compound & system & method & remark & energy of adsorption, negative when adsorption is favorable [eV] \\
\hline
aniline adsorbed on bare tetragonal SrTiO3(001), TiO2-ended & coverage 0.83 per nm², intact & r2SCAN+rVV10 & the real surface's reconstruction is left out & -1.52 \\